First-principles data

- LaRh2Sn2 [I4/mmm, #139]: r²SCAN L* 75, colour parameter a* -6, CIE b* 9, C*ab 10
- CaLaCu [Cmcm]: r²SCAN L* 81, colour parameter a* -1, CIE b* 15, C*ab 15